At the PBEsol+SOC level, monoclinic Fe6InGa3Al2 (space group Cm) shows a net spin moment of 0.84 μ_B/atom.
According to PBEsol, tetragonal Hf3Ga2 (space group P4/mbm) has a volume per atom of 18.7 Å³ per atom.
According to HSE06, tetragonal NpPd5Al2 (space group I4/mmm) (remark: not the ground state) has an average DOS within approximately ±0.2 eV of the Fermi level of 0.325 states/eV per atom, a spin polarisation in the vicinity of the Fermi level of 42.42 % and a highest spin magnetic moment among all atomic sites of 3.158 μ_B.
According to RPA@r²SCAN, hexagonal ScLiO2 (space group P63/mmc) has an enthalpy of formation of -3.10 eV atom⁻¹.
At the r²SCAN level, orthorhombic Hg6ZnCd5Se4Te8 (space group Fmm2) shows an enthalpy of formation of -0.42 eV atom⁻¹.
According to PET-OMat-S (machine-learned potential), orthorhombic VAsSiO (space group Pmma) has a frequency of the lowest Γ-point optical mode (negative values denote imaginary frequencies) of -47.97 cm-1.
According to r²SCAN+D3(BJ), HfZrSeTe5 (space group Pm) has an avg. 1NN shell distance (Te site) of 2.951 Å.
According to revM06, pyrochlore-type indium disilicate (+2% biaxial strain in the (001) plane, other dimensions held) has a theoretical bandgap energy of 5.47 eV.